{"compound": "CdPbO3", "space_group": "#148", "system": "(10-11) facet, 9.3 Å film", "method": "DFT-PBEsol", "theoretical minimum direct band gap [eV]": 0.376}
{"compound": "tetragonal potassium borohydride", "system": "(100) facet, 9.3 Å film", "method": "DFT-HSE06", "theoretical minimum direct band gap [eV]": 6.493}